Computed values

We ran PBE on orthorhombic FeNiPdPt [No. 25] ((001)-plane biaxial strain: +3.6%, cell clamped out of plane) and found that its average nearest-neighbor distance ⟨d_NN⟩ is 2.690 Å, its distance from nickel to the closest atom in its first coordination shell is 2.622 Å and its maximum first-shell Ni–neighbour separation r_max is 2.772 Å.

When FePtNi6 [Cmcm] (+1.5% biaxial strain in the (010) plane, other dimensions held) is calculated with PBEsol, the average nearest-neighbor distance ⟨d_NN⟩ is 2.483 Å, the distance from iron to the closest atom in its first coordination shell is 2.447 Å and the maximum first-shell Fe–neighbour separation r_max is 2.548 Å.

We ran r²SCAN on cubic AlO6Pb2Ta [No. 225] (lattice fixed to that of ScPb2TaO6) and found that its average nearest-neighbor distance ⟨d_NN⟩ is 2.200 Å and its avg. NN distance at the Al site (6 neighbors) is 2.028 Å.

We ran PBEsol on Ruddlesden-Popper Ba2O4Sn ((110)-plane biaxial strain: +3%, cell clamped out of plane) and found that its average nearest-neighbor distance ⟨d_NN⟩ is 2.279 Å, its distance from tin to the closest atom in its first coordination shell is 2.093 Å and its maximum first-shell Sn–neighbour separation r_max is 2.108 Å.

When a two-dimensional (2D) nanosheet of GeP (isotropic in-plane strain of +1.5%) is calculated with LDA, the average nearest-neighbor distance ⟨d_NN⟩ is 2.335 Å, the vertical height h between the lowest and highest atoms is 4.843 Å, the distance from germanium to the closest atom in its first coordination shell is 2.325 Å and the maximum first-shell Ge–neighbour separation r_max is 2.452 Å.

When orthorhombic CHf2N2Ti [No. 44] (lattice fixed to that of Hf2ZrCN2) is calculated with r²SCAN, the average nearest-neighbor distance ⟨d_NN⟩ is 2.256 Å and the avg. NN distance at the Ti site (6 neighbors) is 2.288 Å.

When cubic PtSi [No. 198] (lattice fixed to that of CoSi) is calculated with PBE, the average nearest-neighbor distance ⟨d_NN⟩ is 2.272 Å and the avg. NN distance at the Pt site (13 neighbors) is 2.560 Å.

When trigonal SeTe3W2 [No. 156] ((0001)-plane biaxial strain: -2.4%, cell clamped out of plane) is calculated with PBE+D3(BJ), the average nearest-neighbor distance ⟨d_NN⟩ is 2.650 Å, the distance from tungsten to the closest atom in its first coordination shell is 2.541 Å and the maximum first-shell W–neighbour separation r_max is 2.711 Å.

We ran PBEsol on a two-dimensional (2D) nanosheet of Sb2SnTe4 (uniaxially strained in-plane by +6%, normal to a shortest lattice vector, remaining dimensions unchanged) and found that its average nearest-neighbor distance ⟨d_NN⟩ is 3.055 Å, its vertical height h between the lowest and highest atoms is 10.69 Å, its distance from tellurium to the closest atom in its first coordination shell is 2.993 Å and its maximum first-shell Te–neighbour separation r_max is 3.188 Å.

When orthorhombic Fe2Mn2Ni3Pd [No. 47] (+1.5% [010] uniaxial strain, lateral dimensions fixed) is calculated with PBE, the average nearest-neighbor distance ⟨d_NN⟩ is 2.543 Å, the distance from nickel to the closest atom in its first coordination shell is 2.507 Å and the maximum first-shell Ni–neighbour separation r_max is 2.711 Å.

We ran PBEsol on rhombohedral InO3Sc [No. 155] (lattice fixed to that of ScGaO3) and found that its average nearest-neighbor distance ⟨d_NN⟩ is 1.995 Å and its avg. NN distance at the In site (6 neighbors) is 2.098 Å.

When rhombohedral Ni3O6S [No. 146] ((0001)-plane biaxial strain: +1.5%, cell clamped out of plane) is calculated with PBE (remark: not the ground state), the average nearest-neighbor distance ⟨d_NN⟩ is 1.817 Å, the distance from sulfur to the closest atom in its first coordination shell is 1.630 Å and the maximum first-shell S–neighbour separation r_max is 1.882 Å.

When Al4C3 [R-3m] (on the lattice of Ga4C3) is calculated with PBE, the average nearest-neighbor distance ⟨d_NN⟩ is 2.035 Å and the mean radius of the first coordination shell around the aluminum site is 2.100 Å.

We ran PBE on Th2S3-type O3Ti2 ((001)-plane biaxial strain: +3%, cell clamped out of plane) and found that its average nearest-neighbor distance ⟨d_NN⟩ is 2.062 Å, its distance from oxygen to the closest atom in its first coordination shell is 2.015 Å and its maximum first-shell O–neighbour separation r_max is 2.246 Å.

When orthorhombic As2MgSi [No. 33] (lattice fixed to that of MgSiP2) is calculated with PBE, the average nearest-neighbor distance ⟨d_NN⟩ is 2.348 Å and the avg. NN distance at the As site (4 neighbors) is 2.411 Å.

We ran PBE on La2YAlO6 [P3m1] (on the lattice of La2YScO6) and found that its average nearest-neighbor distance ⟨d_NN⟩ is 2.240 Å and its avg. NN distance at the Al site (4 neighbors) is 2.096 Å.